A neutral N vacancy (next to 3 Ge) in Sn3Ge3N8 (space group R3) (28-atom cell) was studied in PBE, where its mean radial shift ⟨Δr⟩ of the defect's first neighbours (negative if inward) equals 0.054 Å and its displacement d_max of the most displaced host atom equals 0.222 Å.

Within PBEsol, the neutral v_O defect (next to 2 Ti and 1 V) in VTiO4 (space group P-421m, tetragonal) (24 atoms per supercell) is found to have a mean radial shift ⟨Δr⟩ of the defect's first neighbours (negative if inward) of 0.302 Å and a displacement d_max of the most displaced host atom of 0.372 Å.

Within PBE+D3(BJ), the neutral V_P defect in elemental phosphorus (P) (space group Cmce, orthorhombic) (48 atoms per supercell) is found to have a mean radial shift ⟨Δr⟩ of the defect's first neighbours (negative if inward) of -0.447 Å and a displacement d_max of the most displaced host atom of 0.762 Å.

Within PBE, the neutral Pt_Te defect (site 2 of 3) in Pt2SnTe6 (space group P-3m1, trigonal) (36 atoms per supercell) is found to have a mean radial shift ⟨Δr⟩ of the defect's first neighbours (negative if inward) of -0.292 Å and a displacement d_max of the most displaced host atom of 0.516 Å.

The neutral V_Ni defect in C15 Ni2Sc (24 atoms per supercell) was studied in r2SCAN, where its mean radial shift ⟨Δr⟩ of the defect's first neighbours (negative if inward) equals -0.020 Å and its displacement d_max of the most displaced host atom equals 0.022 Å.

The neutral V_S defect (next to 3 In) in rhombohedral indium zinc sulfide (28 atoms per supercell) was studied in PBE+D3(BJ), where its mean radial shift ⟨Δr⟩ of the defect's first neighbours (negative if inward) equals -0.308 Å and its displacement d_max of the most displaced host atom equals 0.308 Å.

The neutral Hf_Ti defect in TiZrHf2O8 (space group I-4, tetragonal) (48 atoms per supercell) was studied in r2SCAN, where its mean radial shift ⟨Δr⟩ of the defect's first neighbours (negative if inward) equals 0.135 Å and its displacement d_max of the most displaced host atom equals 0.136 Å.

Within PBEsol, the neutral V_Ga defect in Al2GaPAs2 (space group P3m1, trigonal) (24 atoms per supercell) is found to have a mean radial shift ⟨Δr⟩ of the defect's first neighbours (negative if inward) of -0.235 Å and a displacement d_max of the most displaced host atom of 0.295 Å.